Calculated properties

At the DFT-PBEsol level, sodium silver indium telluride (NaAgIn2Te4) [#121] shows a Hill shear modulus of 8.51 GPa, a Young's modulus (Voigt–Reuss–Hill average) of 23.52 GPa, an elastic stiffness coefficient c11 of 39.05 GPa, an elastic stiffness coefficient c12 of 29.84 GPa and an elastic stiffness coefficient c13 of 28.68 GPa.
According to DFT (r2SCAN), K substituting for Ba (9-fold site) in Ba3SrPt2O9 [P-3m1] (1 in 6) has a ΔE_sub of 4.16 eV.
According to hybrid DFT (HSE06), a (010)-oriented surface of calcium tungsten oxide (CaWO4) [#13] (5.8 Å thick) has a CBM depth below vacuum of 2.55 eV.
At the DFT (r2SCAN) level, a (001)-oriented surface of scandium germanide (ScGe3) [#63] (9.5 Å thick) shows a mean distance to the closest neighbouring atom of 2.582 Å, a film thickness (nucleus to nucleus) of 7.930 Å and a separation of the closest pair of atoms of 2.457 Å.
According to hybrid DFT (HSE06), the (110) surface of Mg2Nb2O7 [C2/m] (10.4 Å film) has a calculated energy gap of 4.81 eV.
According to PBEsol+DMFT, a neutral Co vacancy in TiCoAl [I4mm] (27-atom cell) has a largest local d moment surviving at long times in the paramagnet of 0.269 μB and a maximum instantaneous local moment of a d shell of 1.649 μB.
At the r2SCAN+SOC level, the (11-20) surface of CuIrS2 [R-3m] (14.3 Å film) shows a surface energy of 1.06 J/m².
According to MS-PBEl, the HT-TiPtGe (010) surface (7.7 Å thick) has a WF of 4.47 eV.
According to HSE06+D3(BJ), the point defect S_Br in PdSe6Br2 [#2] (on 1 of 6 sublattice sites) (remark: doubtful) has a calculated largest E_g near the Fermi energy of 0.714 eV.
According to DFT (r2SCAN), radium silver tin selenide (RaAg2SnSe4) [#23] has an orientationally averaged effective hole mass (harmonic average) of 0.404 m_e.
According to rev-vdW-DF2, the point defect Bi_Ag in delafossite AgInO2 [#166] (on 1 of 7 sublattice sites) (remark: doubtful: it includes the strain energy of another functional's geometry) has a ΔE_sub of 0.35 eV.
At the hybrid DFT (HSE06) level, PdAu7 intermetallic [#225] shows a bulk modulus B_0 of 150 GPa.
According to DFT (r2SCAN), the neutral point defect V_Hg (site 4 of 4) in Hg2Zn2SeTe3 [#6] (32-atom supercell, elemental reference states) (remark: doubtful) has an E_form of 1.20 eV.
At the DFT (r2SCAN) level, Nb substituting for Ta in Ta2Ir6B [Fm-3m] (1 in 8) shows a N(E) within ~0.4 eV of E_F of 0.517 states/eV per atom.
At the HISS level, a (100)-oriented surface of Ag8Sn3 intermetallic [#12] (4.5 Å thick) shows a calculated energy gap of 0.00 eV.
According to DFT (r2SCAN), the (001) surface of HfNb2Mo8 [C2/m] (6.9 Å film) has a WF of 3.70 eV.
At the DFT-PBEsol level, Sr2Ni4GeSi [#164] shows a formation enthalpy of -0.47 eV atom⁻¹.
At the DFT (r2SCAN) level, the point defect P_N in calcium tin nitride (CaSnN2) [#122] (on 1 of 16 sublattice sites) shows an a-axis lattice constant of 5.682 Å, a cell parameter along the c axis of 8.095 Å, an average bond length at the dopant site (2 nearest neighbors) of 2.440 Å and a change in average atomic volume of 3.507 %.
At the r2SCAN-L level, the point defect Ag_Cu in francium copper fluoride (Fr2CuF6) [#225] (on 1 of 4 sublattice sites) (remark: doubtful: the cells may differ in a second way, such as a distortion that only some of them made, so their differences needn't come from the stated change) shows a N(E) within ~0.4 eV of E_F of 0.332 states/eV per atom and a spin polarization ratio near the Fermi energy of 71.12 %.
At the AM05 level, HfNi2Cu intermetallic [#139] (remark: doubtful: it includes the strain energy of another functional's geometry) shows a formation enthalpy of -0.38 eV atom⁻¹.
At the DFT-PBEsol level, the neutral point defect In_Ag (site 2 of 3) in AuAg5In2 intermetallic [#55] (32 atoms/cell) shows a N(E) within ~0.4 eV of E_F of 0.289 states/eV per atom.
According to optB86b-vdW, a (010)-oriented surface of MoCr intermetallic [#65] (6.4 Å thick) (remark: doubtful: it includes the strain energy of another functional's geometry) has a surface energy of 3.17 J/m².
At the hybrid DFT (HSE06) level, the neutral point defect V_Cr (next to 3 Cr, 5 Mo and 6 W) in WMoCr intermetallic [#156] (36 atoms/cell) shows a N(E) within ~0.4 eV of E_F of 0.387 states/eV per atom.
At the DFT (r2SCAN) level, vanadium gallium carbide (V3GaC) [#63] shows an a-axis lattice constant of 2.970 Å, a lattice constant b of 10.17 Å and a cell parameter along the c axis of 7.938 Å.